Computed values

## Nb₆AlSn (Pm3̄)
DFT (r2SCAN) results
net spin moment (with spin-orbit coupling): 1.39 μB per formula unit

## Cu₁₅Nb₂V₃S₂₀ (P4̄2m)
DFT (r2SCAN) results
mean electron effective mass: 3.10 electron masses

## Hf3Al3N (Fd-3m)
DFT (r2SCAN) results
colour CIELAB (L*): 73
colour CIELAB (a*): -1
colour CIELAB (b*): -1
colour CIELAB (C*): 2

## Ba₃Bi₂InO₉ (P3̄m1)
DFT (r2SCAN) results
permittivity at 633 nm (ε1): 2.5
permittivity at 633 nm (ε2): 1.3

## KLi₃Fe(C₂O₄)₃ (C2/c)
r²SCAN+U results
electron mass (at 4° from c): 5.2 m_e
electron mass (at 4° from the normal to the bc plane): 13 m_e
electron mass (along b): 15 m_e

## YZnGe (P6₃/mmc)
DFT (r2SCAN) results
elastic constant (C11): 202 GPa
elastic constant (C12): 61.7 GPa
elastic constant (C13): 39.0 GPa
elastic constant (C33): 128 GPa
elastic constant (C44): 59.9 GPa

## KNaRuBr₆ (P312)
r²SCAN+rVV10 results
hole mass (in the ab plane): 4.9 m_e
hole mass (along c): 5.6 m_e

## K2GaAlF6 (R-3)
r²SCAN shifted to the HSE06 gap results
refractive index at 589 nm (across c): 1.55
refractive index at 589 nm (along c): 1.56

## BiAlSCl4 (I-4)
r²SCAN+rVV10 results
calculated least direct gap with spin-orbit coupling: 2.16 eV

## Sc₃AgAl₃Sn₂ (P6̄2m)
DFT (r2SCAN) results
mean interband ε2 from 800 to 2500 nm: 29

## La8Au2In (C2/m)
DFT (r2SCAN) results
colour CIELAB (L*): 85
colour CIELAB (a*): -2
colour CIELAB (b*): 4
colour CIELAB (C*): 4

## Ac₃WO₆Cl₃ (P6₃/m)
DFT (r2SCAN) results
mean Bader charge (Ac): 2.33 e
mean Bader charge (W): 3.06 e
mean Bader charge (O): -1.28 e
mean Bader charge (Cl): -0.78 e